TaWN (space group P31m, No. 157) was studied in HSE12s, where its D(E) averaged from about 0.4 eV below to about 0.4 eV above EF equals 0.354 states/eV per atom. Sc substituting for Pt in Pt2Sn3 (space group P63/mmc) (25% Sc) was studied in PBEsol, where its D(E) averaged from about 0.4 eV below to about 0.4 eV above EF equals 0.402 states/eV per atom. The Ca_Na defect in NaAg2BiBr6 (space group R3, No. 146) (1/4 substitution) was studied in r2SCAN, where its substitution energy equals -0.49 eV. Within SevenNet-0 (machine-learned potential), Pd4Ni (space group I4/mmm) is found to have a V/N of 14.6 Å³/atom. Within PET-MAD-S 1.6 (machine-learned potential), Hf5Ga (space group Cmmm, No. 65) (remark: without LO-TO splitting) is found to have a top zone-centre optical mode of 151 cm^-1. Within HSE06, Y4ScCu5(110) (space group P4/mmm, No. 123) (7.2 Å thick) is found to have a WF of 3.18 eV. CaScSe2(110) (space group P4/mmm, No. 123) (11.2 Å thick) was studied in HSE06 (remark: doubtful: it includes the strain energy of another functional's geometry), where its surface energy σ equals 0.37 J/m^2. Within LDA, the (11-20) surface of PdAuIn (space group R-3m) (8.8 Å film) (remark: doubtful: it includes the strain energy of another functional's geometry) is found to have a surface energy σ of 1.01 J/m^2. Within PBEsol, Ta4PtNi (space group P4/mcc, No. 124) is found to have a D(E) averaged from about 0.4 eV below to about 0.4 eV above EF of 0.878 states/eV per atom, a Hill-averaged shear modulus GH of 100.2 GPa, a Hill Young's modulus EH of 264.2 GPa, an elastic constant C11 of 362.6 GPa, an elastic constant C12 of 207.8 GPa and an elastic constant C13 of 146.2 GPa. Within GAM, Sr4PbS5 (space group I4/mmm, No. 139) is found to have a V/N of 28.4 Å³/atom. MgTiZn (space group P4/nmm, No. 129) was studied in LDA, where its D(E) averaged from about 0.2 eV below to about 0.2 eV above EF equals 0.702 states/eV per atom. Co3CuAu4In4 (space group P2/m, No. 10) was studied in PBEsol, where its V/N equals 18.1 Å³/atom. Within LDA, a (0001)-oriented film of BaSn3 (roughly 8 Å in thickness, outermost Sn sites occupied by Pb) (remark: doubtful) is found to have a D(E) averaged from about 0.2 eV below to about 0.2 eV above EF of 0.717 states/eV per atom. Sn3Ge6Si14P (space group P1, No. 1) (pair in the close arrangement) was studied in HSE06 (remark: doubtful: it includes the strain energy of another functional's geometry), where its pair binding energy (negative = bound) equals 0.570 eV. BaAu2O2 (space group Fddd, No. 70) was studied in r2SCAN0, where its calculated largest spacing between adjacent energy levels near the Fermi level equals 3.510 eV and its calculated electronic gap between occupied and empty levels equals 3.510 eV. Zn substituting for In (site 2 of 6) in In3GaP4 (space group R3m) (1 in 18) was studied in r2SCAN, where its a equals 4.079 angstrom, its c-axis length equals 80.26 angstrom, its average distance from the impurity site to the 4 nearest atoms equals 2.377 angstrom and its relative change in mean atomic volume equals -1.167 %.